DFT results

Y3Pd2Si4 (C2/m, #12) | r²SCAN | formation energy from the elements -0.97 eV/atom